Computed values

Crystal & Symmetry & Case & Method & Remark & Result \\
\hline
ordered Sn0.25Ge0.75 & P3m1 & - & PW91 & - & calculated ε(lowest unoccupied) − ε(highest occupied) 0.000 eV \\
AgGaTe2 & I-42d & Hg substituting for Ga, 25% Hg & DFT (LDA) & - & calculated ε(lowest unoccupied) − ε(highest occupied) 0.000 eV \\
ordered InP0.25As0.25Sb0.5 & I-4 & substitutional selenium impurity at the antimony site (Se_Sb) (site 1 of 2), site fraction 1/8 & DFT-r2SCAN & - & calculated ε(lowest unoccupied) − ε(highest occupied) 0.000 eV \\
TiSn2S6 & P-3m1 & substitutional antimony impurity at the tin site (Sb_Sn), site fraction 1/8 & rev-vdW-DF2 & - & calculated ε(lowest unoccupied) − ε(highest occupied) 0.000 eV \\
ordered In0.25Ga0.75N & P3m1 & neutral indium vacancy defect (Vac_In), simulation box of 32 atoms & RPBE+D3 & doubtful: the moment doesn't fit the electron count, so bands are partly filled on this k-mesh & calculated ε(lowest unoccupied) − ε(highest occupied) 0.000 eV \\
ordered In0.75Ga0.25Se0.75S0.25 & P3m1 & substitutional mercury impurity at the indium site (Hg_In) (site 2 of 3), site fraction 1/12 & DFT (LDA) & - & calculated ε(lowest unoccupied) − ε(highest occupied) 0.000 eV \\
Ga3Al3NAs5 & Pmm2 & neutral gallium vacancy defect (Vac_Ga) (site 1 of 3), simulation box of 24 atoms & DFT (LDA) & doubtful: the moment doesn't fit the electron count, so bands are partly filled on this k-mesh & calculated ε(lowest unoccupied) − ε(highest occupied) 0.000 eV \\
hexagonal-diamond Ge & P63/mmc & As substituting for Ge, 1 in 36 & DFT-PBEsol & - & calculated ε(lowest unoccupied) − ε(highest occupied) 0.000 eV \\
SnSi2Ge3 & I-4m2 & neutral antisite tin on the silicon sublattice (Sn_Si), (001)-oriented, in-plane biaxial strain of +1%, supercell size 54 atoms & DFT (LDA) & - & calculated ε(lowest unoccupied) − ε(highest occupied) 0.068 eV \\
Ga7PAs4Sb2 & Cm & - & DFT (LDA) & - & calculated ε(lowest unoccupied) − ε(highest occupied) 0.000 eV \\
ordered AlP0.5As0.25Sb0.25 & R3m & substitutional sulfur impurity at the phosphorus site (S_P) (site 1 of 2), site fraction 1/8 & DFT-PBE & - & calculated ε(lowest unoccupied) − ε(highest occupied) 0.000 eV \\
Ge3Si11 & Cm & neutral silicon vacancy defect (Vac_Si) (site 10 of 11), simulation box of 56 atoms & DFT-PBEsol & - & calculated ε(lowest unoccupied) − ε(highest occupied) 0.000 eV \\
galena (lead monosulfide) & - & substitutional indium impurity at the lead site (In_Pb), doped with 6.25% indium & DFT (LDA) & - & calculated ε(lowest unoccupied) − ε(highest occupied) 0.000 eV \\
ordered CuInS0.5Se1.5 & C2 & - & DFT-PBE & - & calculated ε(lowest unoccupied) − ε(highest occupied) 0.017 eV \\
Sn3SSe5 & - & substitutional bismuth impurity at the selenium site (Bi_Se) (site 4 of 5) in a sheet, site fraction 1/15 & DFT-HSE06 & - & calculated ε(lowest unoccupied) − ε(highest occupied) 0.165 eV; maximum spin magnetic moment on a single atom 0.243 μB \\
C (carbon) & - & substitutional nitrogen dopant (N_C) in a sheet, doped with 5.56% nitrogen, biaxially strained in-plane by +1.5% & DFT-PBE & doubtful: the moment doesn't fit the electron count, so bands are partly filled on this k-mesh & calculated ε(lowest unoccupied) − ε(highest occupied) 0.000 eV \\
In4Ga3As4Sb3 & P1 & neutral Ga vacancy (site 2 of 3), 28-atom cell & PW91 & - & calculated ε(lowest unoccupied) − ε(highest occupied) 0.000 eV \\
ordered InP0.25As0.75 & Pmm2 & substitutional tellurium impurity at the arsenic site (Te_As) (site 2 of 2), doped with 16.7% tellurium & DFT-PBEsol & - & calculated ε(lowest unoccupied) − ε(highest occupied) 0.000 eV \\
In2AlSb3 & P3m1 & - & DFT-PBEsol & - & calculated ε(lowest unoccupied) − ε(highest occupied) 0.128 eV \\
RuNiGeSi & P21 & - & r2SCAN+rVV10 & - & calculated ε(lowest unoccupied) − ε(highest occupied) 0.000 eV \\
ordered HgS0.375Se0.375Te0.25 & P3m1 & - & DFT-PBEsol & - & calculated ε(lowest unoccupied) − ε(highest occupied) 0.000 eV \\
Li3PSeS3 & Cm & substitutional bromine impurity at the selenium site (Br_Se), site fraction 1/8 & DFT-HSE06 & - & calculated ε(lowest unoccupied) − ε(highest occupied) 1.617 eV; total spin magnetic moment of the cell 1 μB; maximum spin magnetic moment on a single atom 0.280 μB \\
zinc blende tin monocarbide & - & substitutional boron impurity at the carbon site (B_C), doped with 25% boron & PBE0 & - & calculated ε(lowest unoccupied) − ε(highest occupied) 0.000 eV \\
HgZnSSe & P3m1 & As substituting for Se (site 2 of 3), 1 in 9 & DFT-PBEsol & - & calculated ε(lowest unoccupied) − ε(highest occupied) 0.000 eV \\